{"compound": "uncovered (110) face of tungsten", "system": "surface W atom (bonded to 10 W, and to 2 C of the adsorbate; 0.1 Å above the adsorbate-free surface's top heavy atom; one of 2 alike) beside intact adsorbed aniline, coverage 0.88 per nm²", "method": "r2SCAN ΔSCF on r2SCAN+rVV10 geometries", "remark": "its lab check passed, but had no case like this", "W 4f7/2 core-level binding energy relative to EF (calibrated against one experimental peak) [eV]": 31.27, "ΔBE(W 4f7/2) vs. the substrate peak [eV]": -0.12, "initial-state term of ΔEB(W 4f7/2) relative to the substrate line [eV]": -0.02, "final-state (screening) contribution to the W 4f7/2 binding energy shift from the substrate line [eV]": -0.10}